Crystal & Space group & System & Functional & Result \\
\hline
Ba2CuZn intermetallic & R3m & - & SevenNet-l3i5 (machine-learned potential) & lowest zone-center optical phonon frequency (negative if imaginary) 41.80 cm^-1 \\
AgGeP & R3m & - & DFT-HSE06 & lowest zone-center optical phonon frequency (negative if imaginary) 69.33 cm^-1 \\
Ge3P2As & C2/m & - & DFT-PBEsol & lowest zone-center optical phonon frequency (negative if imaginary) 60.17 cm^-1 \\
Zr2MoB6 & P6/mmm & - & DFT-PBEsol & lowest zone-center optical phonon frequency (negative if imaginary) 204.1 cm^-1; ab-plane electron-phonon resistivity at 300 K 25.28 μΩ·cm; phonon-limited electrical resistivity ρc at 300 K 24.10 μΩ·cm; EPC constant λ 0.968; electron mean free path λ (300 K) 4.091 nm \\
Cd3Zn2STe4 & R3m & - & DFT-r2SCAN & lowest zone-center optical phonon frequency (negative if imaginary) 22.57 cm^-1; mean κ_lat (T = 300 K) 3.923 W m-1 K-1; lattice thermal conductivity κ⊥ (normal to c) at 300 K 4.414 W m-1 K-1; κl,avg (300 K, no isotope scattering) 3.991 W m-1 K-1 \\
antiperovskite Sr3SnO & Pm-3m & +2.4% biaxial strain in the (001) plane, other dimensions held & DFT-PBEsol & lowest zone-center optical phonon frequency (negative if imaginary) 73.71 cm^-1 \\
magnesium gallium tin nitride MgGa2SnN4 & Pmm2 & - & DFT-r2SCAN & lowest zone-center optical phonon frequency (negative if imaginary) 133.4 cm^-1; mean κ_lat (T = 300 K) 50.56 W m-1 K-1; κl,avg (300 K, no isotope scattering) 55.10 W m-1 K-1 \\
SrNiAuGa intermetallic & R3m & - & BEEF-vdW & lowest zone-center optical phonon frequency (negative if imaginary) 78.73 cm^-1 \\
SnCd4Se4Te & R3m & - & rVV10 & lowest zone-center optical phonon frequency (negative if imaginary) 34.16 cm^-1 \\
yttrium palladium arsenide YPdAs & P63mc & - & MACE-MPA-0 (machine-learned potential) & lowest zone-center optical phonon frequency (negative if imaginary) 82.16 cm^-1 \\
ReAgF6 & R-3 & - & MACE-MPA-0 (machine-learned potential) & lowest zone-center optical phonon frequency (negative if imaginary) 64.88 cm^-1 \\
CdI2-type HfSe2 & - & at 3 GPa & r2SCAN+D3(BJ) & lowest zone-center optical phonon frequency (negative if imaginary) 113.2 cm^-1 \\